Computed values

| Compound | Case | Functional | Remark | Result |
|---|---|---|---|---|
| the gas-phase reaction Sn(NH2)2(NMe2)2 → Sn(NH2)2(NMe2) + NMe2 | - | r²SCAN-D4//PBE0-D3(BJ) | not checked against measurements | BDE at 298 K 194.7 kJ mol⁻¹ |
| gaseous InH2(AsH3) | name: (arsine)dihydridoindium | ωB97M-V//ωB97X-D3(BJ) | - | In 5p weight in the hole orbital created by vertical ionization 54 %; In 5s weight in the hole orbital created by vertical ionization 20 %; H 1s weight in the hole orbital created by vertical ionization 16 %; weight of the vertical-ionisation hole orbital outside the span of the occupied free-atom shells 8 %; √⟨r²⟩ of the orbital emptied upon vertical ionization 2.0 Å |